First-principles data

According to HSE06 on r²SCAN geometries, an O atom (neighbours In at 2.04 Å (which has 4 O), In at 2.06 Å (5 O), In at 2.24 Å (6 O); 3.23 Å from the defect) at an O vacancy (charge +1; the missing O was bonded to 3 In and 1 Zn; nearest metals Zn at 1.8 Å, In at 2.0 Å, In at 2.3 Å, In at 2.5 Å and Ga at 3.6 Å) in glassy InGaZnO4 (remark: not checked against measurements; a learned potential made the glass; this form is never the stable one in HSE06) has an A_iso(¹⁷O) of -36.0 MHz, a principal ¹⁷O HFCC (smallest in magnitude) of -24.6 MHz, a principal ¹⁷O HFCC (middle in magnitude) of -24.9 MHz and a principal ¹⁷O HFCC (largest in magnitude) of -58.6 MHz.